LAK with a full core hole on r2SCAN geometries gives an O atom (neighbours Ga at 1.83 Å (which has 4 O), Ga at 1.92 Å (5 O), In at 2.12 Å (6 O); 3.65 Å from the defect) at an O vacancy (charge 0; the missing O was bonded to 1 In and 2 Ga; nearest metals In at 1.2 Å, Ga at 1.6 Å, Ga at 3.2 Å, Ga at 3.3 Å and Ga at 3.4 Å) in In-Ga-Zn oxide (amorphous, 1:4:1 metal atomic ratio) (remark: such values missed their lab check; a learned potential made the glass; includes a lasting rearrangement of the glass) a ΔE_onset (O K-edge XAS, relative to the same atom without the defect) of -0.36 eV and an O K-edge absorption centroid shift relative to the same atom without the defect of 0.09 eV.
LAK with a full core hole on r2SCAN geometries gives a hydroxyl's O at interstitial H (charge +1) in amorphous In-Ga-Zn oxide (In:Ga:Zn = 4:2:3) (remark: such values missed their lab check; a learned potential made the glass; some sites aren't minima in HSE06; some sites include a lasting rearrangement of the glass) an avg. O K-edge XAS ΔE_onset (6 sites bonded to 2 In + 1 Zn, ref. same atom without defect) of 1.93 eV, an O K-edge NEXAFS onset shift from the defect-free reference at the same atom, averaged over 4 sites with 3 In nearest neighbors of 2.13 eV, a change in centroid energy of an atom's O K-edge absorption on introducing the defect, average of 24 sites of 0.96 eV, a first-moment (centroid) shift ΔE of the O K-edge absorption versus the same atom in the defect-free host, lowest of 24 sites of 0.46 eV and a maximum signed shift among 24 sites of the O K-edge NEXAFS centroid from that of the same atom in the defect-free cell of 1.47 eV.
LAK with a full core hole on r2SCAN geometries predicts that the O atom (of those within 4 Å) whose 1s level changes most at an O vacancy (charge 0) in amorphous gallium-zinc oxide (1:1 Ga:Zn) (remark: such values missed their lab check; a learned potential made the glass; some sites include a lasting rearrangement of the glass) has a chemical shift of the O K-edge NEXAFS onset from the same atom's defect-free value, mean across 32 sites of -0.30 eV, an O K-edge absorption onset shift relative to the same atom without the defect, minimum over 32 sites of -0.78 eV, an O K-edge absorption onset shift relative to the same atom without the defect, maximum over 32 sites of 0.86 eV, a standard deviation (1σ) of the O K-edge absorption onset shift over 32 sites of 0.35 eV, an avg. O K-edge XAS ΔE_onset (10 sites bonded to 2 Ga + 1 Zn, ref. same atom without defect) of -0.47 eV and an avg. O K-edge XAS ΔE_onset (6 sites bonded to 2 Ga + 2 Zn, ref. same atom without defect) of -0.16 eV.
r2SCAN with a full core hole predicts that an O atom (neighbours Zn at 1.96 Å (which has 4 O), In at 2.15 Å (5 O), In at 2.27 Å (6 O), In at 2.33 Å (6 O); 2.14 Å from the defect) at an O vacancy (charge +2; the missing O was bonded to 2 In and 2 Zn; nearest metals Zn at 2.2 Å, In at 2.3 Å, In at 2.5 Å, Zn at 2.5 Å and In at 3.4 Å) in In-Ga-Zn oxide (amorphous, 10:1:1 metal atomic ratio) (remark: such values missed their lab check; a learned potential made the glass) has a ΔE_onset (O K-edge XAS, relative to the same atom without the defect) of -0.20 eV and an O K-edge absorption centroid shift relative to the same atom without the defect of -0.47 eV.
r2SCAN with half a core hole predicts that an O atom (neighbours Ga at 1.86 Å (which has 5 O), Ga at 1.87 Å (4 O), Ga at 1.90 Å (5 O); 3.82 Å from the defect) at an O vacancy (charge 0; the missing O was bonded to 3 Ga; nearest metals Ga at 1.5 Å, Ga at 1.8 Å, Ga at 2.1 Å, Ga at 3.2 Å and Ga at 3.5 Å) in amorphous indium-gallium oxide (1:5 In:Ga) (remark: such values missed their lab check; a learned potential made the glass) has a ΔE_onset (O K-edge XAS, relative to the same atom without the defect) of 0.39 eV and an O K-edge absorption centroid shift relative to the same atom without the defect of -0.08 eV.
r2SCAN with a full core hole predicts that an O atom (of a hydroxyl; neighbours Zn at 1.98 Å (which has 4 O), Zn at 2.12 Å (5 O), In at 2.21 Å (6 O); H at 1.026 Å; 1.03 Å from the defect) at interstitial H (charge +1; as a hydroxyl; nearest metals Zn at 2.5 Å, Zn at 2.5 Å, In at 2.7 Å, In at 2.7 Å and In at 2.8 Å) in amorphous indium-zinc oxide (5:1 In:Zn) (remark: such values missed their lab check; a learned potential made the glass) has a ΔE_onset (O K-edge XAS, relative to the same atom without the defect) of 2.16 eV and an O K-edge absorption centroid shift relative to the same atom without the defect of 1.38 eV.
LAK with a full core hole on r2SCAN geometries gives an O atom (neighbours Ga at 1.83 Å (which has 4 O), Zn at 1.90 Å (3 O), Zn at 2.01 Å (4 O); 2.82 Å from the defect) at an O vacancy (charge 0; the missing O was bonded to 1 Ga and 3 Zn; nearest metals Zn at 1.5 Å, Ga at 1.7 Å, Zn at 2.0 Å, Zn at 3.1 Å and Zn at 3.2 Å) in amorphous gallium-zinc oxide (1:2 Ga:Zn) (remark: such values missed their lab check; a learned potential made the glass) a ΔE_onset (O K-edge XAS, relative to the same atom without the defect) of -1.06 eV and an O K-edge absorption centroid shift relative to the same atom without the defect of -0.02 eV.
LAK with a full core hole on r2SCAN geometries gives an O atom (neighbours Ga at 1.86 Å (which has 3 O), In at 2.06 Å (5 O), In at 2.11 Å (5 O); 2.39 Å from the defect) at an O vacancy (charge 0; the missing O was bonded to 2 In and 1 Ga; nearest metals Ga at 1.6 Å, In at 1.9 Å, In at 2.6 Å, Ga at 3.1 Å and In at 3.6 Å) in amorphous indium-gallium oxide (2:1 In:Ga) (remark: such values missed their lab check; a learned potential made the glass) a ΔE_onset (O K-edge XAS, relative to the same atom without the defect) of -0.49 eV and an O K-edge absorption centroid shift relative to the same atom without the defect of -0.12 eV.
r2SCAN with a full core hole gives an O atom (of a hydroxyl; neighbours Ga at 1.93 Å (which has 4 O), Zn at 2.00 Å (4 O), Ga at 2.29 Å (5 O); H at 0.968 Å; 0.97 Å from the defect) at interstitial H (charge +1; as a hydroxyl; nearest metals Ga at 2.5 Å, Zn at 2.5 Å, Ga at 2.7 Å, Ga at 3.4 Å and In at 3.4 Å) in melt-quenched amorphous InGaZnO4 (quench rate 270 K/ps) (remark: such values missed their lab check; a learned potential made the glass) a ΔE_onset (O K-edge XAS, relative to the same atom without the defect) of 1.34 eV and an O K-edge absorption centroid shift relative to the same atom without the defect of 0.57 eV.
r2SCAN with half a core hole predicts that the O atom (of those within 4 Å) whose 1s level changes most at an O vacancy (charge 0) in In-Ga-Zn oxide (amorphous, 2:1:3 metal atomic ratio) (remark: such values missed their lab check; a learned potential made the glass; some sites may ionize in a larger cell; some sites include a lasting rearrangement of the glass) has an avg. O K-edge XAS ΔE_onset (3 sites bonded to 2 In + 1 Ga, ref. same atom without defect) of -0.26 eV, an avg. O K-edge XAS ΔE_onset (4 sites bonded to 2 In + 2 Zn, ref. same atom without defect) of -0.66 eV, an O K-edge NEXAFS onset shift from the defect-free reference at the same atom, averaged over 5 sites with 1 In, 1 Ga and 2 Zn nearest neighbors of -0.33 eV, a change in centroid energy of an atom's O K-edge absorption on introducing the defect, average of 27 sites of -0.19 eV, a first-moment (centroid) shift ΔE of the O K-edge absorption versus the same atom in the defect-free host, lowest of 27 sites of -0.55 eV and a maximum signed shift among 27 sites of the O K-edge NEXAFS centroid from that of the same atom in the defect-free cell of 0.07 eV.
r2SCAN with half a core hole gives an O atom (of a hydroxyl; neighbours In at 2.08 Å (which has 5 O), In at 2.32 Å (6 O), In at 2.39 Å (6 O); H at 1.013 Å; 1.01 Å from the defect) at interstitial H (charge +1; as a hydroxyl; nearest metals Zn at 2.5 Å, In at 2.6 Å, In at 2.6 Å, In at 2.7 Å and In at 3.1 Å) in amorphous indium-zinc oxide (1:1 In:Zn) (remark: such values missed their lab check; a learned potential made the glass; includes a lasting rearrangement of the glass) a ΔE_onset (O K-edge XAS, relative to the same atom without the defect) of 1.84 eV and an O K-edge absorption centroid shift relative to the same atom without the defect of 1.77 eV.
LAK with a full core hole on r2SCAN geometries predicts that an O atom (neighbours Ga at 1.89 Å (which has 4 O), Ga at 1.91 Å (4 O), Ga at 2.01 Å (5 O); 1.68 Å from the defect) at an O vacancy (charge +2; the missing O was bonded to 3 Ga; nearest metals Ga at 1.6 Å, Ga at 2.0 Å, Ga at 2.1 Å, Ga at 3.6 Å and Ga at 3.6 Å) in amorphous Ga2O3 (remark: such values missed their lab check; a learned potential made the glass; includes a lasting rearrangement of the glass) has a ΔE_onset (O K-edge XAS, relative to the same atom without the defect) of 0.45 eV and an O K-edge absorption centroid shift relative to the same atom without the defect of -0.45 eV.
r2SCAN with half a core hole gives an O atom (neighbours Ga at 1.82 Å (which has 5 O), Zn at 1.89 Å (4 O), Zn at 1.99 Å (3 O); 2.48 Å from the defect) at an O vacancy (charge 0; the missing O was bonded to 2 Ga and 2 Zn; nearest metals Zn at 1.6 Å, Ga at 1.6 Å, Zn at 2.2 Å, Ga at 2.3 Å and Ga at 3.2 Å) in amorphous gallium-zinc oxide (5:1 Ga:Zn) (remark: such values missed their lab check; a learned potential made the glass) a ΔE_onset (O K-edge XAS, relative to the same atom without the defect) of -0.41 eV and an O K-edge absorption centroid shift relative to the same atom without the defect of -0.79 eV.
LAK with a full core hole on r2SCAN geometries gives an O atom (neighbours Zn at 2.01 Å (which has 4 O), In at 2.11 Å (5 O), In at 2.20 Å (5 O), In at 2.32 Å (4 O); 3.29 Å from the defect) at an O vacancy (charge 0; the missing O was bonded to 3 In; nearest metals In at 1.4 Å, In at 2.1 Å, In at 2.4 Å, In at 3.3 Å and In at 3.3 Å) in amorphous indium-zinc oxide (2:1 In:Zn) (remark: such values missed their lab check; a learned potential made the glass) a ΔE_onset (O K-edge XAS, relative to the same atom without the defect) of -0.17 eV and an O K-edge absorption centroid shift relative to the same atom without the defect of 0.13 eV.
r2SCAN with a full core hole gives an O atom (neighbours In at 2.15 Å (which has 5 O), In at 2.16 Å (6 O), In at 2.18 Å (6 O), In at 2.42 Å (5 O); 2.75 Å from the defect) at an O vacancy (charge 0; the missing O was bonded to 4 In; nearest metals In at 1.8 Å, In at 1.9 Å, In at 2.2 Å, In at 2.9 Å and In at 3.5 Å) in glassy In2O3 (remark: such values missed their lab check; a learned potential made the glass; it may ionize in a larger cell) a ΔE_onset (O K-edge XAS, relative to the same atom without the defect) of -0.33 eV and an O K-edge absorption centroid shift relative to the same atom without the defect of 0.03 eV.
r2SCAN with a full core hole predicts that an O atom (of a hydroxyl; neighbours Zn at 2.06 Å (which has 4 O), In at 2.20 Å (6 O), In at 2.32 Å (6 O); H at 0.983 Å; 0.98 Å from the defect) at interstitial H (charge +1; as a hydroxyl; nearest metals Zn at 2.4 Å, Ga at 2.4 Å, In at 2.6 Å, In at 2.6 Å and In at 2.7 Å) in In-Ga-Zn oxide (amorphous, 1:2:1 metal atomic ratio) (remark: such values missed their lab check; a learned potential made the glass) has a ΔE_onset (O K-edge XAS, relative to the same atom without the defect) of 2.16 eV and an O K-edge absorption centroid shift relative to the same atom without the defect of 0.92 eV.
r2SCAN with a full core hole gives an O atom (of a hydroxyl; neighbours In at 2.15 Å (which has 6 O), In at 2.24 Å (6 O), In at 2.39 Å (5 O); H at 0.981 Å; 0.98 Å from the defect) at interstitial H (charge +1; as a hydroxyl; nearest metals Ga at 2.6 Å, In at 2.6 Å, Ga at 2.7 Å, In at 2.8 Å and In at 3.0 Å) in amorphous In-Ga-Zn oxide (In:Ga:Zn = 2:3:1) (remark: such values missed their lab check; a learned potential made the glass) a ΔE_onset (O K-edge XAS, relative to the same atom without the defect) of 2.25 eV and an O K-edge absorption centroid shift relative to the same atom without the defect of 1.04 eV.
r2SCAN with half a core hole gives an O atom (of a hydroxyl; neighbours Zn at 2.03 Å (which has 4 O), In at 2.24 Å (6 O), In at 2.26 Å (5 O); H at 1.011 Å; 1.01 Å from the defect) at interstitial H (charge +1; as a hydroxyl; nearest metals Zn at 2.3 Å, Zn at 2.4 Å, In at 2.5 Å, In at 2.7 Å and Zn at 2.9 Å) in amorphous indium-zinc oxide (1:5 In:Zn) (remark: such values missed their lab check; a learned potential made the glass) a ΔE_onset (O K-edge XAS, relative to the same atom without the defect) of 1.66 eV and an O K-edge absorption centroid shift relative to the same atom without the defect of 1.73 eV.
LAK with a full core hole on r2SCAN geometries gives an O atom (neighbours Ga at 1.93 Å (which has 4 O), In at 2.18 Å (6 O), In at 2.26 Å (4 O), In at 2.27 Å (6 O); 2.56 Å from the defect) at an O vacancy (charge 0; the missing O was bonded to 2 In and 1 Ga; nearest metals In at 1.5 Å, In at 1.8 Å, Ga at 2.2 Å, In at 3.6 Å and Ga at 3.7 Å) in In-Ga-Zn oxide (amorphous, 3:2:1 metal atomic ratio) (remark: such values missed their lab check; a learned potential made the glass; the structure isn't a minimum in HSE06) a ΔE_onset (O K-edge XAS, relative to the same atom without the defect) of -0.68 eV and an O K-edge absorption centroid shift relative to the same atom without the defect of -0.12 eV.
r2SCAN with half a core hole gives an O atom (neighbours Zn at 2.03 Å (which has 5 O), In at 2.09 Å (3 O), In at 2.11 Å (5 O), Zn at 2.14 Å (4 O); 2.93 Å from the defect) at an O vacancy (charge 0; the missing O was bonded to 3 In and 1 Zn; nearest metals In at 1.2 Å, Zn at 2.1 Å, In at 2.3 Å, In at 3.1 Å and In at 3.2 Å) in amorphous indium-zinc oxide (1:2 In:Zn) (remark: such values missed their lab check; a learned potential made the glass; the structure isn't a minimum in HSE06) a ΔE_onset (O K-edge XAS, relative to the same atom without the defect) of -0.61 eV and an O K-edge absorption centroid shift relative to the same atom without the defect of 0.06 eV.
LAK with a full core hole on r2SCAN geometries predicts that an O atom (neighbours In at 2.17 Å (which has 5 O), In at 2.19 Å (5 O), In at 2.26 Å (4 O), In at 2.32 Å (5 O); 2.41 Å from the defect) at an O vacancy (charge 0; the missing O was bonded to 3 In; nearest metals In at 1.6 Å, In at 1.8 Å, In at 2.3 Å, Ga at 3.6 Å and In at 3.8 Å) in amorphous indium-gallium oxide (3:1 In:Ga) (remark: such values missed their lab check; a learned potential made the glass) has a ΔE_onset (O K-edge XAS, relative to the same atom without the defect) of -0.39 eV and an O K-edge absorption centroid shift relative to the same atom without the defect of -0.15 eV.
r2SCAN with a full core hole predicts that the O atom (of those within 4 Å) whose 1s level changes most at an O vacancy (charge 0) in In-Ga-Zn oxide (amorphous, 1:1:4 metal atomic ratio) (remark: such values missed their lab check; a learned potential made the glass; some sites may ionize in a larger cell; some sites include a lasting rearrangement of the glass) has an O K-edge absorption onset shift relative to the same atom without the defect, maximum over 25 sites of 0.86 eV, a standard deviation (1σ) of the O K-edge absorption onset shift over 25 sites of 0.32 eV, an avg. O K-edge XAS ΔE_onset (5 sites bonded to 1 Ga + 3 Zn, ref. same atom without defect) of -0.16 eV, an avg. O K-edge XAS ΔE_onset (3 sites bonded to 2 In + 2 Zn, ref. same atom without defect) of -0.11 eV, an O K-edge NEXAFS onset shift from the defect-free reference at the same atom, averaged over 3 sites with 1 In, 1 Ga and 2 Zn nearest neighbors of -0.17 eV and an O K-edge NEXAFS onset shift from the defect-free reference at the same atom, averaged over 5 sites with 4 Zn nearest neighbors of -0.31 eV.
r2SCAN with a full core hole predicts that an O atom (neighbours Ga at 1.85 Å (which has 4 O), Zn at 2.00 Å (3 O), In at 2.05 Å (5 O), Zn at 2.42 Å (6 O); 2.78 Å from the defect) at an O vacancy (charge 0; the missing O was bonded to 1 In and 2 Zn; nearest metals Zn at 1.7 Å, Zn at 1.8 Å, In at 1.8 Å, In at 3.2 Å and Ga at 3.5 Å) in In-Ga-Zn oxide (amorphous, 3:1:2 metal atomic ratio) (remark: such values missed their lab check; a learned potential made the glass) has a ΔE_onset (O K-edge XAS, relative to the same atom without the defect) of -0.17 eV and an O K-edge absorption centroid shift relative to the same atom without the defect of -0.14 eV.
LAK with a full core hole on r2SCAN geometries gives an O atom (of a hydroxyl; neighbours Ga at 1.86 Å (which has 4 O), Ga at 1.88 Å (5 O); H at 0.994 Å; 0.99 Å from the defect) at interstitial H (charge +1; as a hydroxyl; nearest metals Ga at 2.5 Å, Ga at 2.6 Å, Ga at 2.8 Å, Ga at 2.9 Å and In at 3.1 Å) in amorphous indium-gallium oxide (1:2 In:Ga) (remark: such values missed their lab check; a learned potential made the glass; includes a lasting rearrangement of the glass) a ΔE_onset (O K-edge XAS, relative to the same atom without the defect) of 1.78 eV and an O K-edge absorption centroid shift relative to the same atom without the defect of 1.42 eV.
r2SCAN with half a core hole gives an O atom (neighbours Ga at 1.87 Å (which has 4 O), Zn at 1.88 Å (3 O), In at 2.07 Å (5 O); 3.83 Å from the defect) at an O vacancy (charge 0; the missing O was bonded to 2 In, 1 Ga and 1 Zn; nearest metals In at 1.8 Å, Zn at 1.9 Å, In at 2.3 Å, Zn at 3.2 Å and Ga at 3.2 Å) in amorphous In-Ga-Zn oxide (In:Ga:Zn = 1:3:2) (remark: such values missed their lab check; a learned potential made the glass; includes a lasting rearrangement of the glass) a ΔE_onset (O K-edge XAS, relative to the same atom without the defect) of -0.28 eV and an O K-edge absorption centroid shift relative to the same atom without the defect of 0.31 eV.
r2SCAN with a full core hole gives an O atom (neighbours Ga at 1.86 Å (which has 4 O), Ga at 1.89 Å (4 O), In at 2.17 Å (7 O); 3.36 Å from the defect) at an O vacancy (charge +2; the missing O was bonded to 1 Ga and 2 Zn; nearest metals Zn at 2.3 Å, Zn at 2.4 Å, Zn at 2.9 Å, Ga at 3.0 Å and Ga at 3.1 Å) in In-Ga-Zn oxide (amorphous, 1:3:6 metal atomic ratio) (remark: such values missed their lab check; a learned potential made the glass; includes a lasting rearrangement of the glass) a ΔE_onset (O K-edge XAS, relative to the same atom without the defect) of 0.26 eV and an O K-edge absorption centroid shift relative to the same atom without the defect of -0.28 eV.
r2SCAN with a full core hole predicts that an O atom (neighbours Zn at 1.83 Å (which has 4 O), Zn at 1.86 Å (4 O), Zn at 1.91 Å (4 O); 2.74 Å from the defect) at an O vacancy (charge +2; the missing O was bonded to 1 Ga and 2 Zn; nearest metals Ga at 2.4 Å, Zn at 2.7 Å, Zn at 2.7 Å, Zn at 2.7 Å and Zn at 2.8 Å) in amorphous Ga-Zn oxide (Ga:Zn = 1:5) (remark: such values missed their lab check; a learned potential made the glass) has a ΔE_onset (O K-edge XAS, relative to the same atom without the defect) of -0.21 eV and an O K-edge absorption centroid shift relative to the same atom without the defect of 0.17 eV.
LAK with a full core hole on r2SCAN geometries gives an O atom (neighbours Ga at 1.89 Å (which has 4 O), Zn at 1.97 Å (4 O), Zn at 2.01 Å (4 O), In at 2.25 Å (6 O); 3.89 Å from the defect) at an O vacancy (charge +2; the missing O was bonded to 1 In, 1 Ga and 1 Zn; nearest metals Zn at 2.7 Å, Zn at 2.7 Å, Ga at 2.8 Å, In at 3.1 Å and Ga at 3.6 Å) in In-Ga-Zn oxide (amorphous, 2:1:2 metal atomic ratio) (remark: such values missed their lab check; a learned potential made the glass; includes a lasting rearrangement of the glass) a ΔE_onset (O K-edge XAS, relative to the same atom without the defect) of 0.97 eV and an O K-edge absorption centroid shift relative to the same atom without the defect of 0.17 eV.
r2SCAN with a full core hole predicts that an O atom (neighbours Zn at 1.98 Å (which has 4 O), In at 2.19 Å (5 O), In at 2.30 Å (4 O), In at 2.34 Å (6 O); 3.65 Å from the defect) at an O vacancy (charge 0; the missing O was bonded to 2 In and 2 Zn; nearest metals Zn at 1.5 Å, In at 1.9 Å, In at 2.0 Å, Zn at 2.9 Å and Zn at 3.5 Å) in In-Ga-Zn oxide (amorphous, 5:1:3 metal atomic ratio) (remark: such values missed their lab check; a learned potential made the glass; the structure isn't a minimum in HSE06) has a ΔE_onset (O K-edge XAS, relative to the same atom without the defect) of -0.22 eV and an O K-edge absorption centroid shift relative to the same atom without the defect of 0.07 eV.
r2SCAN with half a core hole predicts that an O atom (of a hydroxyl; neighbours Zn at 2.02 Å (which has 4 O), In at 2.19 Å (6 O), In at 2.35 Å (6 O); H at 0.990 Å; 0.99 Å from the defect) at interstitial H (charge +1; as a hydroxyl; nearest metals Zn at 2.3 Å, In at 2.6 Å, In at 2.6 Å, In at 2.6 Å and In at 3.0 Å) in In-Ga-Zn oxide (amorphous, 3:1:1 metal atomic ratio) (remark: such values missed their lab check; a learned potential made the glass; the structure isn't a minimum in HSE06; includes a lasting rearrangement of the glass) has a ΔE_onset (O K-edge XAS, relative to the same atom without the defect) of 2.19 eV and an O K-edge absorption centroid shift relative to the same atom without the defect of 1.66 eV.
r2SCAN with a full core hole predicts that an O atom (of a hydroxyl; neighbours In at 2.18 Å (which has 5 O), In at 2.26 Å (6 O), In at 2.26 Å (6 O); H at 1.032 Å; 1.03 Å from the defect) at interstitial H (charge +1; as a hydroxyl; nearest metals In at 2.4 Å, Zn at 2.5 Å, In at 2.6 Å, In at 2.7 Å and In at 3.0 Å) in amorphous In-Ga-Zn oxide (In:Ga:Zn = 5:1:6) (remark: such values missed their lab check; a learned potential made the glass) has a ΔE_onset (O K-edge XAS, relative to the same atom without the defect) of 1.26 eV and an O K-edge absorption centroid shift relative to the same atom without the defect of 1.15 eV.